According to r²SCAN+rVV10, wurtzite ZnO with 16.7% Na and 16.7% B on the cation sublattice (unstressed, disorder represented by a single Zn32Na8B8O48 quasirandom cell) (remark: this method missed its lab check) has an in-plane optical dielectric constant (perpendicular to c) of 3.65 and an electronic dielectric constant along [0001] of 3.73.
According to PBEsol, wurtzite Zn0.67Mg0.33O:Si with 4.17% cation-site substitution and 4.17% of cation sites vacant for charge compensation (unstressed, disorder represented by a single Zn28Mg16Si2O48 quasirandom cell) (remark: the same calculation in r2SCAN+rVV10 missed its lab check) has an in-plane optical dielectric constant (perpendicular to c) of 3.91 and an electronic dielectric constant along [0001] of 3.98.
At the PBEsol level, wurtzite ZnO with Li on 16.7% of the cation sites and Ga on 16.7% of the cation sites (stress-free, one quasi-random Zn32Li8Ga8O48 cell) (remark: the same calculation in r2SCAN+rVV10 missed its lab check) shows an in-plane optical dielectric constant (perpendicular to c) of 4.65 and an electronic dielectric constant along [0001] of 4.76.
At the LDA level, wurtzite GaN with 4.17% Ca and 4.17% Ge on the cation sublattice (unstressed, disorder represented by a single Ga44Ca2Ge2N48 quasirandom cell) (remark: the same calculation in r2SCAN+rVV10 missed its lab check) shows an in-plane optical dielectric constant (perpendicular to c) of 5.73 and an electronic dielectric constant along [0001] of 5.88.